First-principles data

According to vdW-DF-C09, an ultrathin sheet of SnGeBi4Te8 (C2/m) (1 layer) has an ionization energy of 5.08 eV.
At the DFT (PBEsol) level, a (11-20)-oriented BiAl3AsSb surface (P3m1) (4.3 Å film) shows an ionization energy of 5.14 eV.
According to hybrid DFT (HSE06), the (11-20) surface of In2AlSbAs2 (P3m1) (6.6 Å film) has an ionization energy of 5.41 eV.
At the r2SCAN+D3(BJ) level, a sheet of γ-InSe (R3m) (2 layers) shows an ionization energy of 5.91 eV.
At the B3LYP level, a (001)-oriented scheelite-type lead molybdenum oxide surface (9.0 Å film) shows an ionization energy of 7.93 eV.
At the hybrid DFT (HSE06) level, a (11-20)-oriented SnLi2N2 surface (P-3m1) (6.5 Å film) shows an ionization energy of 5.08 eV.
According to PBE+D3(BJ), an ultrathin sheet of MoW2S3Se3 (Cm) (2 layers) (remark: doubtful) has an ionization energy of 5.29 eV.
At the DFT (r2SCAN) level, an ultrathin sheet of moly disulfide shows an ionization energy of 6.11 eV.
According to revPBE+D3(BJ), a (11-20)-oriented CuLiS surface (P63/mmc) (9.7 Å film) has an ionization energy of 5.35 eV.
According to DFT (LDA), the (100) surface of α-cristobalite SiO2 (P41212) (5.0 Å film) has an ionization energy of 8.89 eV. Experimentally, SiO2 (amorphous) has an ionisation energy of 9.4 eV.
At the DFT (PBE) level, a (11-20)-oriented Cd3SSeTe surface (P3m1) (8.7 Å film) shows an ionization energy of 5.54 eV.
At the DFT (r2SCAN) level, a (110)-oriented BiLiMg surface (F-43m) (4.6 Å film) (remark: doubtful: the cells may differ in a second way, such as a distortion that only some of them made, so their differences needn't come from the stated change) shows an ionization energy of 4.42 eV.
According to TPSS, a (010)-oriented SnGe2Te3 surface (Cm) (8.6 Å film) has an ionization energy of 4.73 eV.
At the DFT (PBE) level, an ultrathin sheet of GaInSSe shows an ionization energy of 5.91 eV.
According to hybrid DFT (HSE06), the (11-20) surface of BiSb (R3m) (6.6 Å film) (remark: doubtful: the step to a band edge, which was taken from another method's bands, may not hold here) has an ionization energy of 4.69 eV.
According to DFT (PBE), a (110)-oriented alpha-potassium tetrahydridoborate surface (F-43m) (7.1 Å film) has an ionization energy of 6.34 eV.
At the DFT (PBEsol) level, a (111)-oriented diamond cubic elemental silicon surface (15.8 Å film, hydrogen-capped) shows an ionization energy of 4.71 eV.
At the DFT (PBEsol) level, a (10-11)-oriented InLuO3 surface (R-3) (9.2 Å film) shows an ionization energy of 5.12 eV.
At the HSE06@PBE level, a (101) film of ZnGa2S4 (about 9 Å thick (on the ordered crystal's own axes), with O for the outermost S) shows an ionization energy of 7.56 eV.
According to DFT (PBEsol), a (110)-oriented ZnMgO2 surface (P4/mmm) (6.4 Å film) has an ionization energy of 4.54 eV.
According to DFT (PBEsol), the (010) surface of Zn3S2Se (Imm2) (11.6 Å film) has an ionization energy of 5.77 eV.
According to DFT (PBE), a (10-11)-oriented AlGaO3 surface (R-3) (8.1 Å film) has an ionization energy of 7.22 eV.
At the PBE+D3(BJ) level, a sheet of Pt3SSe5 (Cm) (1 layer) (remark: doubtful) shows an ionization energy of 5.81 eV.
At the DFT (LDA) level, a (100)-oriented t-zirconium(IV) oxide surface (5.3 Å film) shows an ionization energy of 4.91 eV.